Simulation summary

compound  symmetry  theory  result
SnIrO4  Cmmm  DFT (r2SCAN)  elongation of the equilibrium shape 1.03; flatness of the equilibrium shape 1.42; share of the equilibrium shape on its main form of face 30 %; mean surface energy of the equilibrium shape 1.63 J/m²; formation energy of a 5 nm particle -1.163 eV per atom; sphericity of the equilibrium shape 0.92
Cs3KLi2(PO4)2  P21/m  DFT (r2SCAN)  elongation of the equilibrium shape 1.14; flatness of the equilibrium shape 2.35; share of the equilibrium shape on its main form of face 57 %; mean surface energy of the equilibrium shape 0.23 J/m²; formation energy of a 5 nm particle -2.410 eV per atom; sphericity of the equilibrium shape 0.75
La3GaTe2  Fddd  r2SCAN+rVV10  elongation of the equilibrium shape 1.01; flatness of the equilibrium shape 1.01; share of the equilibrium shape on its main form of face 66 %; mean surface energy of the equilibrium shape 0.69 J/m²; formation energy of a 5 nm particle -1.239 eV per atom
NaMn5Ir4As  P4/nmm  DFT (r2SCAN)  elongation of the equilibrium shape 1; share of the equilibrium shape on its main form of face 81 %; mean surface energy of the equilibrium shape 0.61 J/m²
Mg5Ti2Nb2C3O6  P-3m1  DFT (r2SCAN)  elongation of the equilibrium shape 1; flatness of the equilibrium shape 1.12; share of the equilibrium shape on its main form of face 92 %; mean surface energy of the equilibrium shape 1.30 J/m²; formation energy of a 5 nm particle -2.092 eV per atom; sphericity of the equilibrium shape 0.83
Hf8Cd2Al2N5  R3m  DFT (r2SCAN)  elongation of the equilibrium shape 1; flatness of the equilibrium shape 1.7; share of the equilibrium shape on its main form of face 45 %; mean surface energy of the equilibrium shape 1.36 J/m²; formation energy of a 5 nm particle -1.059 eV per atom; sphericity of the equilibrium shape 0.83
Mn6Si2B  P-62m  DFT (r2SCAN)  elongation of the equilibrium shape 1; flatness of the equilibrium shape 1.02; share of the equilibrium shape on its main form of face 39 %; mean surface energy of the equilibrium shape 1.95 J/m²; formation energy of a 5 nm particle -0.122 eV per atom; sphericity of the equilibrium shape 0.96
Li2Ni2B  Pbam  DFT (r2SCAN)  elongation of the equilibrium shape 1.03; flatness of the equilibrium shape 1.85; share of the equilibrium shape on its main form of face 41 %; mean surface energy of the equilibrium shape 1.40 J/m²; formation energy of a 5 nm particle -0.076 eV per atom; sphericity of the equilibrium shape 0.88
KLi5Nb6O12  P-3m1  DFT (r2SCAN)  elongation of the equilibrium shape 1
RbAsS6  P21/m  r2SCAN+rVV10  elongation of the equilibrium shape 1.11; flatness of the equilibrium shape 1.37; share of the equilibrium shape on its main form of face 29 %; mean surface energy of the equilibrium shape 0.14 J/m²; formation energy of a 5 nm particle -0.325 eV per atom; sphericity of the equilibrium shape 0.90
Sc7GaN7  P3m1  DFT (r2SCAN)  elongation of the equilibrium shape 1; flatness of the equilibrium shape 1.14; mean surface energy of the equilibrium shape 1.39 J/m²; formation energy of a 5 nm particle -1.768 eV per atom; sphericity of the equilibrium shape 0.83
Be2SnGeP4  I-4  DFT (r2SCAN)  elongation of the equilibrium shape 1.05; flatness of the equilibrium shape 1; share of the equilibrium shape on its main form of face 34 %; mean surface energy of the equilibrium shape 1.08 J/m²; formation energy of a 5 nm particle -0.148 eV per atom; sphericity of the equilibrium shape 0.96